First-principles data

Compound; Space group; Case; Method; Result
tetragonal IrLa₂O₅; I4/m; +1.6% biaxial strain parallel to (100), zero out-of-plane strain; r²SCAN; "avg. NN distance r_NN 2.115 angstrom; minimum first-shell coordination distance d_min of Ir 1.935 angstrom; maximum first-shell bond length around iridium 1.941 angstrom"
hexagonal Mg₂Ni; -; [11-20], [1-100] shear strain component = +0.75%; r²SCAN; "avg. NN distance r_NN 2.617 angstrom; minimum first-shell coordination distance d_min of Mg 2.624 angstrom; maximum first-shell bond length around magnesium 3.363 angstrom"
tetragonal CoIr₂W; I4/mmm; 90° spin-spiral state; PBEsol; avg. NN distance r_NN 2.667 angstrom
rhombohedral Lu₄O₁₄Sn₃Zr; R-3m; with the lattice vectors of Lu₄Sn₃GeO₁₄; HSE06; "avg. NN distance r_NN 2.072 angstrom; ⟨d_NN⟩ (Zr site, 6-fold coordination) 2.053 angstrom"
orthorhombic As₂In₃P; Imm2; +1.6% biaxial strain parallel to (001), zero out-of-plane strain; r²SCAN; "avg. NN distance r_NN 2.616 angstrom; minimum first-shell coordination distance d_min of P 2.588 angstrom; maximum first-shell bond length around phosphorus 2.607 angstrom"
trigonal ordered Hf₀.₅Zr₀.₅S₀.₂₅Se₁.₇₅; P3m1; +3% biaxial strain parallel to (0001), zero out-of-plane strain; r2SCAN+rVV10; "avg. NN distance r_NN 2.684 angstrom; minimum first-shell coordination distance d_min of Hf 2.582 angstrom; maximum first-shell bond length around hafnium 2.707 angstrom"
trigonal NbSe₈Sn₂Ti; P3m1; -3% biaxial strain parallel to (0001), zero out-of-plane strain; r2SCAN+D3(BJ); "avg. NN distance r_NN 2.612 angstrom; minimum first-shell coordination distance d_min of Se 2.551 angstrom; maximum first-shell bond length around selenium 2.644 angstrom"
monoclinic ordered In₀.₅Ga₀.₂₅Al₀.₂₅Sb₀.₅As₀.₅; Cm; +1.6% strain along [001], no Poisson relaxation; r²SCAN; "avg. NN distance r_NN 2.579 angstrom; minimum first-shell coordination distance d_min of Al 2.461 angstrom; maximum first-shell bond length around aluminum 2.774 angstrom"
trigonal Al₆Cu₃Pt; P3m1; +2.4% biaxial strain parallel to (0001), zero out-of-plane strain; r²SCAN; "avg. NN distance r_NN 2.480 angstrom; minimum first-shell coordination distance d_min of Al 2.428 angstrom; maximum first-shell bond length around aluminum 3.118 angstrom"
VRe; Imma; on the lattice of VCr; r²SCAN; "avg. NN distance r_NN 2.477 angstrom; ⟨d_NN⟩ (Re site, 8-fold coordination) 2.522 angstrom"
Cs2Na2HfSe4; C222; on the lattice of Cs2Na2HfTe4; HSE06; "avg. NN distance r_NN 2.907 angstrom; ⟨d_NN⟩ (Se site, 3-fold coordination) 2.843 angstrom"
orthorhombic PbSi₅; Fmm2; -3% strain along [100], no Poisson relaxation; r²SCAN; "avg. NN distance r_NN 2.379 angstrom; minimum first-shell coordination distance d_min of Si 2.322 angstrom; maximum first-shell bond length around silicon 2.593 angstrom"
tetragonal CdCoGa₂Sr; P4/mmm; with the lattice vectors of SrCoZnGa₂; r²SCAN; "avg. NN distance r_NN 2.486 angstrom; ⟨d_NN⟩ (Cd site, 2-fold coordination) 2.349 angstrom"
trigonal Ga₃O₁₄Si₂TaZn₃; P321; with the lattice vectors of Zn₃Al₃Si₂TaO₁₄; HSE06; "avg. NN distance r_NN 1.769 angstrom; ⟨d_NN⟩ (Ga site, 4-fold coordination) 1.845 angstrom"
rhombohedral ordered Ti₂In₀.₅Ga₀.₅C; R-3m; with the lattice vectors of Hf₄InGaC₂; r²SCAN; "avg. NN distance r_NN 2.429 angstrom; ⟨d_NN⟩ (Ti site, 3-fold coordination) 2.199 angstrom"
gamma-CuTi; P4/nmm; [001], [100] shear strain component = +1.5%; r²SCAN; "avg. NN distance r_NN 2.566 angstrom; minimum first-shell coordination distance d_min of Cu 2.524 angstrom; maximum first-shell bond length around copper 2.718 angstrom"
tetragonal Be₂Bi₄PbSn; I-4; with the lattice vectors of Be₂SnPbSb₄; r²SCAN; "avg. NN distance r_NN 2.561 angstrom; ⟨d_NN⟩ (Bi site, 2-fold coordination) 2.452 angstrom"
monoclinic Ag₃CoNi₂Sn₆; Pm; with the lattice vectors of CoNi₂Ag₃Al₆; PBEsol; "avg. NN distance r_NN 2.537 angstrom; average Sn-site bond length (first coordination sphere) 2.714 angstrom"
stannite Cu₂GeS₄Zn; -; +3% strain along [001], no Poisson relaxation; HSE06; "avg. NN distance r_NN 2.288 angstrom; minimum first-shell coordination distance d_min of Cu 2.337 angstrom; maximum first-shell bond length around copper 2.337 angstrom"
rhombohedral Al₅As₄In₂Sb₃; R3m; +1.5% strain along [0001], no Poisson relaxation; r²SCAN; "avg. NN distance r_NN 2.558 angstrom; minimum first-shell coordination distance d_min of Sb 2.640 angstrom; maximum first-shell bond length around antimony 2.841 angstrom"
tetragonal Al₄Co₄Ir₂NiPtTi₄; I-42m; +2% strain along [001], no Poisson relaxation; r²SCAN; "avg. NN distance r_NN 2.585 angstrom; minimum first-shell coordination distance d_min of Ni 2.570 angstrom; maximum first-shell bond length around nickel 2.577 angstrom"
HfZrTi2Pd4Cu4In4; I-42m; on the lattice of HfZrTi2Pd4Cu4Al4; r²SCAN; "avg. NN distance r_NN 2.664 angstrom; average In-site bond length (first coordination sphere) 2.802 angstrom"
trigonal O₂Pu₂S; P-3m1; +2.4% strain along [0001], no Poisson relaxation; PBEsol; "avg. NN distance r_NN 2.410 angstrom; minimum first-shell coordination distance d_min of S 2.874 angstrom; maximum first-shell bond length around sulfur 2.874 angstrom"
Fe2AlB2; Cmmm; spins up-up-down; PBEsol; avg. NN distance r_NN 1.996 angstrom
triclinic Cd₄Mg₂SSe₅; P1; with the lattice vectors of Mg₂Hg₄Se₅S; HSE06; "avg. NN distance r_NN 2.575 angstrom; ⟨d_NN⟩ (Cd site, 4-fold coordination) 2.647 angstrom"
rhombohedral GaInO₄Zn; R3m; +1.5% biaxial strain parallel to (10-10), zero out-of-plane strain; HSE06; "avg. NN distance r_NN 2.007 angstrom; minimum first-shell coordination distance d_min of O 1.924 angstrom; maximum first-shell bond length around oxygen 2.214 angstrom"
monoclinic NiPd₂Rh₇; C2; +1.6% biaxial strain parallel to (001), zero out-of-plane strain; PBEsol; "avg. NN distance r_NN 2.646 angstrom; minimum first-shell coordination distance d_min of Ni 2.638 angstrom; maximum first-shell bond length around nickel 2.705 angstrom"
tetragonal BaFGeSc; P4/nmm; with the lattice vectors of BaAlGeF; r²SCAN; "avg. NN distance r_NN 2.630 angstrom; ⟨d_NN⟩ (Sc site, 4-fold coordination) 2.673 angstrom"
tetragonal Co₂GeLaSb; P4/nmm; with the lattice vectors of LaAg₂GeSb; r²SCAN; "avg. NN distance r_NN 2.824 angstrom; average Co-site bond length (first coordination sphere) 2.702 angstrom"
tetragonal Ta₆W; I4/mmm; with the lattice vectors of WMo₆; r²SCAN; "avg. NN distance r_NN 2.725 angstrom; ⟨d_NN⟩ (Ta site, 8-fold coordination) 2.739 angstrom"
Mo3WTe8; Imm2; -2.4% uniaxial strain along [100], other dimensions held; r2SCAN+rVV10; "avg. NN distance r_NN 2.711 angstrom; minimum first-shell coordination distance d_min of W 2.713 angstrom; maximum first-shell bond length around tungsten 2.725 angstrom"
hexagonal B₂Pt₃Y; P6/mmm; with the lattice vectors of YRu₃B₂; r²SCAN; "avg. NN distance r_NN 2.326 angstrom; ⟨d_NN⟩ (Pt site, 4-fold coordination) 2.186 angstrom"